DFT results

- KLiSbBr6 (P312): r2SCAN+rVV10 DOS effective mass md* of the conduction band 1.7 m_e, effective DOS Nc (T = 300 K) 5.5e+19 per cm³, splitting between the lowest CB and the next like-spin CB 3.27 eV, hole mass 17 m_e, mh* (DOS) 17 m_e, valence band effective density of states Nv at 300 K 1.7e+21 per cm³
- Ba5Zn2(BO3)4F2 (C2/c): r2SCAN DOS effective mass md* of the conduction band 0.60 m_e, effective DOS Nc (T = 300 K) 1.2e+19 per cm³, energy separation to the next conduction band 0.69 eV, hole mass 25 m_e, mh* (DOS) 11 m_e, valence band effective density of states Nv at 300 K 9.5e+20 per cm³
- RbUOsO6 (Imma): r2SCAN DOS effective mass md* of the conduction band 4.6 m_e, effective DOS Nc (T = 300 K) 2.5e+20 per cm³, splitting between the lowest CB and the next like-spin CB 0.13 eV, hole mass 1.0 m_e, mh* (DOS) 4.6 m_e, valence band effective density of states Nv at 300 K 2.5e+20 per cm³
- YAlSe3 (Pm): r2SCAN+rVV10 DOS effective mass md* of the conduction band 0.67 m_e, effective DOS Nc (T = 300 K) 1.4e+19 per cm³, energy separation to the next conduction band 0.76 eV, hole mass 0.97 m_e, mh* (DOS) 1.9 m_e, valence band effective density of states Nv at 300 K 6.4e+19 per cm³
- CuInMo2O8 (C2/c): r2SCAN DOS effective mass md* of the conduction band 3.6 m_e, effective DOS Nc (T = 300 K) 1.7e+20 per cm³, energy separation to the next conduction band 0.28 eV, hole mass 2.9 m_e, mh* (DOS) 5.4 m_e, valence band effective density of states Nv at 300 K 3.2e+20 per cm³
- Ga2SeS2 (Cc): r2SCAN DOS effective mass md* of the conduction band 0.26 m_e, effective DOS Nc (T = 300 K) 3.3e+18 per cm³, energy separation to the next conduction band 0.44 eV, hole mass 1.2 m_e, mh* (DOS) 2.1 m_e, valence band effective density of states Nv at 300 K 7.8e+19 per cm³
- LiSrAsS3 (P2_1/c): r2SCAN DOS effective mass md* of the conduction band 0.47 m_e, effective DOS Nc (T = 300 K) 8.2e+18 per cm³, energy separation to the next conduction band 0.44 eV, hole mass 2.1 m_e, mh* (DOS) 3.8 m_e, valence band effective density of states Nv at 300 K 1.8e+20 per cm³
- C2H24Co2N22O8 (P-1): r2SCAN+rVV10 DOS effective mass md* of the conduction band 13 m_e, effective DOS Nc (T = 300 K) 1.1e+21 per cm³, energy separation to the next conduction band 0.93 eV, hole mass 7.6 m_e, mh* (DOS) 7.8 m_e, valence band effective density of states Nv at 300 K 5.5e+20 per cm³
- Ag2MnSnSe4 (Pmn21): r2SCAN+rVV10 DOS effective mass md* of the conduction band 0.14 m_e, effective DOS Nc (T = 300 K) 1.4e+18 per cm³, splitting between the lowest CB and the next like-spin CB 0.75 eV, hole mass 0.96 m_e, mh* (DOS) 1.6 m_e, valence band effective density of states Nv at 300 K 4.9e+19 per cm³
- FrPt2S3 (R-3m): r2SCAN+rVV10 DOS effective mass md* of the conduction band 1.4 m_e, effective DOS Nc (T = 300 K) 4.2e+19 per cm³, energy separation to the next conduction band 0.62 eV, hole mass 2.0 m_e, mh* (DOS) 7.4 m_e, valence band effective density of states Nv at 300 K 5.1e+20 per cm³
- FrAtBr2 (R-3m): r2SCAN+rVV10 DOS effective mass md* of the conduction band 1.5 m_e, effective DOS Nc (T = 300 K) 4.8e+19 per cm³, energy separation to the next conduction band 2.93 eV, hole mass 1.4 m_e, mh* (DOS) 3.5 m_e, valence band effective density of states Nv at 300 K 1.6e+20 per cm³
- C10H10OS (P-1): r2SCAN+rVV10 DOS effective mass md* of the conduction band 4.8 m_e, effective DOS Nc (T = 300 K) 2.7e+20 per cm³, energy separation to the next conduction band 0.06 eV, hole mass 15 m_e, mh* (DOS) 13 m_e, valence band effective density of states Nv at 300 K 1.2e+21 per cm³
- Rb2AgGdCl6 (Fm-3m): r2SCAN+rVV10 DOS effective mass md* of the conduction band 25 m_e, effective DOS Nc (T = 300 K) 3.1e+21 per cm³, splitting between the lowest CB and the next like-spin CB 0.07 eV, opposite-spin CB edge relative to the overall CB minimum 0.92 eV, hole mass 1.0 m_e, mh* (DOS) 5.8 m_e
- Ca5PbSe6 (C2/m): r2SCAN+rVV10 DOS effective mass md* of the conduction band 0.87 m_e, effective DOS Nc (T = 300 K) 2.1e+19 per cm³, energy separation to the next conduction band 0.56 eV, hole mass 2.3 m_e, mh* (DOS) 3.6 m_e, valence band effective density of states Nv at 300 K 1.7e+20 per cm³
- K4TlLa3S8 (R-3m): r2SCAN+rVV10 DOS effective mass md* of the conduction band 0.31 m_e, effective DOS Nc (T = 300 K) 4.3e+18 per cm³, energy separation to the next conduction band 2.29 eV, hole mass 2.3 m_e, mh* (DOS) 3.8 m_e, valence band effective density of states Nv at 300 K 1.9e+20 per cm³
- Na2CuNiF7 (Imma): r2SCAN+U DOS effective mass md* of the conduction band 3.5 m_e, effective DOS Nc (T = 300 K) 1.6e+20 per cm³, splitting between the lowest CB and the next like-spin CB 0.04 eV, opposite-spin CB edge relative to the overall CB minimum 3.95 eV, hole mass 1.8 m_e, mh* (DOS) 1.1 m_e
- Rb2ThTeO6 (Fm-3m): r2SCAN DOS effective mass md* of the conduction band 1.3 m_e, effective DOS Nc (T = 300 K) 3.9e+19 per cm³, energy separation to the next conduction band 1.79 eV, hole mass 2.5 m_e, mh* (DOS) 9.7 m_e, valence band effective density of states Nv at 300 K 7.6e+20 per cm³
- Co2Fe3Nb(PO4)6 (R3): r2SCAN+U DOS effective mass md* of the conduction band 7.3 m_e, effective DOS Nc (T = 300 K) 5e+20 per cm³, splitting between the lowest CB and the next like-spin CB 0.00 eV, opposite-spin CB edge relative to the overall CB minimum 0.19 eV, hole mass 10 m_e, mh* (DOS) 5.2 m_e
- C9H17NO3 (P2_1): r2SCAN+rVV10 DOS effective mass md* of the conduction band 11 m_e, effective DOS Nc (T = 300 K) 9.4e+20 per cm³, energy separation to the next conduction band 0.00 eV, hole mass 18 m_e, mh* (DOS) 11 m_e, valence band effective density of states Nv at 300 K 9.6e+20 per cm³
- Rb3NaTi2Cl9 (Cm): r2SCAN+U+rVV10 DOS effective mass md* of the conduction band 11 m_e, effective DOS Nc (T = 300 K) 9.3e+20 per cm³, splitting between the lowest CB and the next like-spin CB 0.12 eV, opposite-spin CB edge relative to the overall CB minimum 0.88 eV, hole mass 3.8 m_e, mh* (DOS) 6.0 m_e
- MnScInSe3 (P2_1/m): r2SCAN+rVV10 DOS effective mass md* of the conduction band 1.6 m_e, effective DOS Nc (T = 300 K) 5.1e+19 per cm³, splitting between the lowest CB and the next like-spin CB 0.00 eV, hole mass 1.0 m_e, mh* (DOS) 1.3 m_e, valence band effective density of states Nv at 300 K 3.9e+19 per cm³
- C14H15N3O (P2_1): r2SCAN+rVV10 DOS effective mass md* of the conduction band 2.0 m_e, effective DOS Nc (T = 300 K) 7.1e+19 per cm³, energy separation to the next conduction band 0.00 eV, hole mass 5.0 m_e, mh* (DOS) 6.0 m_e, valence band effective density of states Nv at 300 K 3.7e+20 per cm³
- calcium hafnate (R-3): r2SCAN DOS effective mass md* of the conduction band 0.62 m_e, effective DOS Nc (T = 300 K) 1.2e+19 per cm³, energy separation to the next conduction band 0.79 eV, hole mass 3.4 m_e, mh* (DOS) 13 m_e, valence band effective density of states Nv at 300 K 1.1e+21 per cm³
- K2NpSbTe4 (P2/m): r2SCAN+rVV10 DOS effective mass md* of the conduction band 0.34 m_e, effective DOS Nc (T = 300 K) 5.1e+18 per cm³, splitting between the lowest CB and the next like-spin CB 0.14 eV, hole mass 4.9 m_e, mh* (DOS) 3.4 m_e, valence band effective density of states Nv at 300 K 1.6e+20 per cm³
- RbFe2AuCl8 (P-1): r2SCAN+U+rVV10 DOS effective mass md* of the conduction band 17 m_e, effective DOS Nc (T = 300 K) 1.7e+21 per cm³, splitting between the lowest CB and the next like-spin CB 0.00 eV, hole mass 4.7 m_e, mh* (DOS) 6.9 m_e, valence band effective density of states Nv at 300 K 4.6e+20 per cm³
- C12H26N2O10 (P-1): r2SCAN+rVV10 DOS effective mass md* of the conduction band 8.1 m_e, effective DOS Nc (T = 300 K) 5.8e+20 per cm³, energy separation to the next conduction band 0.18 eV, mh* (DOS) 21 m_e, valence band effective density of states Nv at 300 K 2.4e+21 per cm³, ΔE(VB1–VB2) 0.08 eV
- SrCa3N2Br2 (Pm): r2SCAN DOS effective mass md* of the conduction band 0.80 m_e, effective DOS Nc (T = 300 K) 1.8e+19 per cm³, energy separation to the next conduction band 0.09 eV, hole mass 12 m_e, mh* (DOS) 15 m_e, valence band effective density of states Nv at 300 K 1.5e+21 per cm³
- K2NaUTe4 (P2/m): r2SCAN+rVV10 DOS effective mass md* of the conduction band 5.7 m_e, effective DOS Nc (T = 300 K) 3.4e+20 per cm³, splitting between the lowest CB and the next like-spin CB 0.06 eV, hole mass 3.0 m_e, mh* (DOS) 4.2 m_e, valence band effective density of states Nv at 300 K 2.2e+20 per cm³
- C2H14F2Fe2N2O10S2 (P-1): r2SCAN+U+rVV10 DOS effective mass md* of the conduction band 20 m_e, effective DOS Nc (T = 300 K) 2.3e+21 per cm³, splitting between the lowest CB and the next like-spin CB 0.04 eV, opposite-spin CB edge relative to the overall CB minimum 0.01 eV, mh* (DOS) 27 m_e, valence band effective density of states Nv at 300 K 3.5e+21 per cm³
- Ac2In(SH)S4 (Cmc21): r2SCAN DOS effective mass md* of the conduction band 0.34 m_e, effective DOS Nc (T = 300 K) 5e+18 per cm³, energy separation to the next conduction band 0.59 eV, hole mass 1.3 m_e, mh* (DOS) 1.3 m_e, valence band effective density of states Nv at 300 K 3.9e+19 per cm³
- Rb2CuTaSe4 (Fddd): r2SCAN+rVV10 DOS effective mass md* of the conduction band 4.1 m_e, effective DOS Nc (T = 300 K) 2.1e+20 per cm³, energy separation to the next conduction band 0.00 eV, hole mass 2.2 m_e, mh* (DOS) 6.1 m_e, valence band effective density of states Nv at 300 K 3.8e+20 per cm³
- C15H19NO2 (P-1): r2SCAN+rVV10 DOS effective mass md* of the conduction band 10 m_e, effective DOS Nc (T = 300 K) 8.5e+20 per cm³, energy separation to the next conduction band 0.00 eV, hole mass 12 m_e, mh* (DOS) 12 m_e, valence band effective density of states Nv at 300 K 1e+21 per cm³